Computed values

formula	space group	case	observed	method	vacuum work function [eV]
Ga5IrU(112)	P4/mmm, #123	top layer 2 Ga, then UIrGa	-	r2SCAN	4.24
Co2Al9	P21/c	(001) surface, ending in Al over 3 Al	-	r2SCAN	4.10
low-temperature Ru2Ge3(010)	-	top layer 2 Ge, then 2 Ru	-	r2SCAN	4.46
fcc NpH2(110)	-	top layer half a layer of NpH2, then NpH2	-	r2SCAN	2.09
Co4MgTb(111)	F-43m, #216	top layer Tb, then 3 Co	-	r2SCAN	2.32
FeB-type ThSi(101)	-	top layer half a layer of Th, then Th and Si	-	r2SCAN	3.02
HfNb8	C2/m	(310) surface, ending in HfNb8 over HfNb8	-	r2SCAN	4.54
VTi3N4(210)	Pm-3m, #221	top layer VN (out of TiVN2), then Ti2N2	-	r2SCAN	3.26
Ga2CoZr6(11-20)	P-62m, #189	top layer Zr, then 2 Zr	-	r2SCAN	3.62
AgGe2As3	Cc	(110) surface, ending in As over Ag	-	r2SCAN	4.61
Co2MgSi(001)	P4/mmm, #123	top layer half a layer of Mg, then Co	-	r2SCAN	3.19
ScB4(110)	P4/mbm, #127	top layer Sc2B2, then B	-	r2SCAN	3.34
RhZnMgO4(011)	Imma, #74	top layer Zn, then 3 O	-	r2SCAN	6.30
hexagonal diamond Si	P63/mmc	(10-10) surface, ending in Si over Si	Si (cubic, Fd-3m): work function 4.6 eV (300 K)	r2SCAN	4.91
Ba3Ge5(110)	Cmcm, #63	top layer Ge, then Ge and 2 Ba	-	r2SCAN	2.68
Ir19Mg10B16(110)	I-43m, #217	top layer 2 Ir, then B, Ir2B2 and MgIr2B	-	r2SCAN	4.48